- hexagonal CaGa₂P₂(20-21) slab in P6₃/mmc: DFT (r2SCAN) (remark: may be polar) surface energy per unit area 0.94 J m-2
- orthorhombic HgCrO₄ in Cmcm: DFT (r2SCAN) mean atomic volume 15.0 Å^3/atom
- LaAgCdP2 in P3m1: the study of doping limits (r2SCAN, against HSE06's band edges) n-type pinning energy below the CBM 0.349 eV, Fermi-level limit for hole doping, measured upward from the top of the valence band 0.21 eV
- NdB3O6 in C2/c: hybrid DFT (HSE06) (remark: 4f levels left out) calculated band gap 7.38 eV
- orthorhombic La₁₁ScGa₂₀O₄₈(101) slab in F222: DFT (r2SCAN) surface energy per unit area 1.41 J m-2
- rhombohedral Ti₄MoC₅ in R-3m: DFT (r2SCAN) D_calc 5.68 g/cm3, signed distance to the hull of all other phases (positive above) 48 meV atom⁻¹, E_coh 7.04 eV/atom, N(E_F) 0.21 per eV per atom
- WO3 in P21/c: an optimally tuned hybrid with spin-orbit coupling calculated band gap 3.41 eV; vs experiment: WO3 (monoclinic, P21/c): band gap 2.79 eV (powder, sheet-like crystals with predominant {002} facets)
- Er3HfN4 in Cmmm: DFT (r2SCAN) mean atomic volume 13.2 Å^3/atom